compound	symmetry	system	functional	calculated largest gap near EF [eV]	calculated HOMO-LUMO gap [eV]
Ca4Bi2O	I4/mmm	As substituting for Bi, 1 in 10	PBE0	2.119	2.119
triclinic Pb6STe5	P-1	neutral S_{Te} center (site 3 of 3), 24-atom cell	DFT-PBEsol	0.529	0.529
monoclinic Ga2Na2O2SSe	Pm	neutral V_{Se} center, 32-atom cell	DFT-r2SCAN	2.479	2.479
trigonal AlIn2N3	P3m1	-	DFT-r2SCAN	0.718	0.718